Calculated properties

Compound & Case & Functional & Minimum bond distance r_min(O–Hf) [Å] & Distance from O to its farthest bonded Hf neighbor [Å] & Interatomic distance of the O-Hf bond (substrate to adsorbate) [Å] \\
\hline
clean (-111) face of HfO2 in the monoclinic phase & surface O atom (bonded to 3 Hf, and to Hf of the adsorbate; 0.4 Å below the adsorbate-free surface's top heavy atom) beside intact adsorbed HfCp(NMe2)3, 0.76 nm⁻² coverage & r2SCAN+rVV10 & 2.20 & 2.31 & 2.52 \\